the gas-phase dissociation MoO2Et⁺ → MoO2⁺ + C2H5 by ωB97M-V//ωB97X-D3(BJ) (remark: not checked against measurements) → dissociation energy at 0 K 3.46 eV
reaction TiHCl3⁺(g, rearranged) → TiCl3(g) + H⁺(g) by ωB97M-V//ωB97X-D3(BJ) (remark: not checked against measurements; unsure, as CCSD(T) disagrees) → dissociation energy at 0 K 6.53 eV
gas-phase dissociation GeCl3(NHtBu)⁻ → GeCl3 + NHtBu⁻ by ωB97M-V//ωB97X-D3(BJ) (remark: not checked against measurements) → dissociation energy at 0 K 4.02 eV
the gas-phase dissociation ZrCpH3⁻ → ZrCpH2 + H⁻ by ωB97M-V//ωB97X-D3(BJ) (remark: not checked against measurements) → dissociation energy at 0 K 3.00 eV
the gas-phase dissociation ZnMe2(PMe3)⁺ → ZnMe2⁺ + PMe3 by ωB97M-V//ωB97X-D3(BJ) (remark: not checked against measurements) → dissociation energy at 0 K 2.07 eV
gas-phase reaction CoBr2⁻ → CoBr⁻ + Br by ωB97M-V//ωB97X-D3(BJ) (remark: not checked against measurements; a ground state's spin is unsure) → dissociation energy at 0 K 4.74 eV
gas-phase dissociation Al(allyl)2⁺ → Al(allyl) + allyl⁺ by ωB97M-V//ωB97X-D3(BJ) (remark: not checked against measurements) → dissociation energy at 0 K 3.38 eV
gas-phase dissociation BCl2(NEt2)⁺ → BCl(NEt2)⁺ + Cl by ωB97M-V//ωB97X-D3(BJ) (remark: not checked against measurements) → dissociation energy at 0 K 2.36 eV